Simulation summary

When K3Ca(PO4)2 (space group C2/m) is calculated with DFT (r2SCAN), the E_VBM − E_VBM(opposite spin) is 0.08 eV.

We ran DFT (r2SCAN) on Cs(BF4)2 (space group C2/m) and found that its E_VBM − E_VBM(opposite spin) is 0.02 eV.

When KGd(SO4)2·H2O (space group P21/c) is calculated with DFT (r2SCAN), the E_VBM − E_VBM(opposite spin) is 0.01 eV.

When RbGd(SO4)2·H2O (space group P21/c) is calculated with DFT (r2SCAN), the E_VBM − E_VBM(opposite spin) is 0.01 eV.

We ran DFT (r2SCAN) on Rb2Li2SrF7 (space group C2/m) and found that its E_VBM − E_VBM(opposite spin) is 0.06 eV.

When CsFeScF6 (space group C2) is calculated with r²SCAN+U, the E_VBM − E_VBM(opposite spin) is 1.96 eV.